Computed values

| Crystal | Space group | Method | Net magnetic moment [μB per atom] |
|---|---|---|---|
| O5Te2 | #15 | r2SCAN+rVV10 | 0.00 |
| Fe3RbTe3 | #11 | r²SCAN | 1.07 |
| MnCu3 | I4/mmm | r²SCAN | 0.00 |
| Mg2Rh3Be | Cmmm | r²SCAN | 0.00 |
| Cu2Hg2AsI3 | P-4m2 | r²SCAN | 0.00 |
| Cs2SnI6 | Fm-3m | r²SCAN | 0.00 |
| Be2IrTa | #216 | HSE06 | 0.00 |
| GeK2MgO4 | #29 | r2SCAN+rVV10 | 0.00 |